Simulation summary

Q: What does r²SCAN give for a (0001) slab of KZn2(BO3)Br2 (No. 155)?
A: The ionization potential (IP) is 6.52 eV.

Q: What does r²SCAN with the gap of HSE06, with independent particles give for Cs<sub>2</sub>In<sub>2</sub>Te<sub>6</sub>O<sub>16</sub> (P-1)?
A: The film k at 532 nm is 0.00 and the optical constant n of the film at a wavelength of 532 nm is 1.96.

Q: What does r²SCAN give for Co<sub>3</sub>Mn<sub>4</sub> (R-3)?
A: The incompressibility is 170 GPa.

Q: What does r²SCANh give for La<sub>3</sub>SbO<sub>7</sub> (Cmcm)?
A: The net spin moment is 0.00 μ_B/atom.

Task: estimate the r²SCAN+rVV10, at 300 K with vibrations result for Bi<sub>3</sub>Th<sub>4</sub> (I-43d).
Answer: r2SCAN volume at 300 K including vibrational effects 32.63 Å³/atom

Q: What does linear response in r²SCAN give for Sc<sub>3</sub>KSe<sub>4</sub> (P6<sub>3</sub>/mmc)?
A: The electron-phonon coupling constant λ is 0.60.

Task: estimate the r²SCAN result for the (021) surface of CsCuSe2 (Pmmm).
Answer: surface energy 0.20 J m⁻²

Task: estimate the the Boltzmann equation for a metal (r²SCAN, scaled by Ziman's formula, with PBEsol's spin-orbit correction) result for Y<sub>3</sub>GeTe<sub>2</sub> (Immm).
Answer: phonon-limited resistivity at 77 K from the Ziman formula (r2SCAN, including any spin-orbit correction) 4.31 uOhm cm

Task: estimate the r²SCAN result for InPd<sub>8</sub>Te<sub>2</sub> (C2/m).
Answer: net spin moment 0.00 μ_B/atom

Q: What does r²SCAN give for WIn<sub>6</sub>O<sub>12</sub> (R-3)?
A: The lattice thermal conductivity along the most conductive direction at 300 K (BTE, r2SCAN) is 4.07 W/mK.

Task: estimate the r²SCAN+U result for Cu2MgO4 (I41/amd).
Answer: incompressibility 84 GPa

Task: estimate the r²SCAN, with independent particles result for Ag2In (P42/mnm).
Answer: film k at 365 nm 2.96 and optical constant n of the film at a wavelength of 365 nm 0.78

Q: What does r²SCAN give for Zn<sub>6</sub>Mg<sub>5</sub> (Cmmm)?
A: The median-to-maximum ratio of the plasma frequencies along the three principal axes is 0.99, the solar absorptance of a flat surface is 20 %, the visible light transmission (VLT) at 10 nm film thickness is 10.8 %, the −Re(ε)/Im(ε) at a wavelength of 555 nm is 1.11, the reflectance R at λ = 555 nm is 81 % and the polarization contrast in reflectance at 555 nm is 4 points.

Task: estimate the phonons alone in r²SCAN, at 300 K result for Ga<sub>2</sub>Mg (Pbam).
Answer: conduction-electron mean free path at 300 K calculated with r2SCAN plus any correction for spin-orbit interaction 7.6 nm and phonon-limited electrical resistivity at 300 K (r2SCAN, including any spin-orbit correction) 25.22 uOhm cm

Q: What does r²SCAN with the coupling to phonons give for Li3YIn4 (R-3m)?
A: The electronic heat capacity coefficient calculated with r2SCAN, after any correction for spin-orbit interaction is 16.82 mJ/(mol K²).

Task: estimate the HSE06 with spin-orbit coupling where it matters, averaged at 300 K, over all directions result for Ag2BeSnS4 (I-4).
Answer: average hole effective mass (HSE06) 1.17 m0

Task: estimate the r²SCAN result for LuMoO4 (I41/a).
Answer: maximum local magnetic moment 0.45 μ_B, magnetization 0.00 T and E(lowest non-FM order) − E(FM) -3 meV per magnetic atom

Task: estimate the HSE result for Cs2MgSnTe4 (I-42m).
Answer: calculated electronic band gap 1.92 eV

Task: estimate the r²SCAN's bands fitted to HSE06's (with spin-orbit coupling) result for MgTl<sub>2</sub>SiTe<sub>4</sub> (I-42m).
Answer: HSE06 band gap of the underlying bands, including spin–orbit coupling 0.90 eV

Q: What does r²SCAN, from the Fermi surface give for AuIrBa<sub>2</sub> (P-3m1)?
A: The mean free-carrier plasma frequency ω<sub>pl</sub> is 2.27 eV.

Task: estimate the r²SCAN result for Sb4AsTe7 (P-3m1).
Answer: median-to-maximum ratio of the plasma frequencies along the three principal axes 1, solar absorptance of a flat surface 24 %, visible light transmission (VLT) at 10 nm film thickness 10 %, −Re(ε)/Im(ε) at a wavelength of 633 nm 0.74, reflectance R at λ = 633 nm 78 % and polarization contrast in reflectance at 633 nm 1 points

Task: estimate the r²SCAN result for Rh<sub>6</sub>MgP<sub>4</sub> (P-6m2).
Answer: net spin moment 0.00 μ_B/atom

Q: What does r²SCAN+rVV10 give for NbS<sub>2</sub> (P-6m2)?
A: The E<sub>f</sub> is -1.22 eV atom⁻¹.
As measured, NbS2 (phase not stated) has a formation enthalpy of -356 kJ/mol (298.15 K).

Q: What does r²SCAN give for BeCd<sub>3</sub>S<sub>4</sub> (I-42m)?
A: The lattice thermal conductivity along the most conductive direction at 300 K (BTE, r2SCAN) is 6.72 W/mK.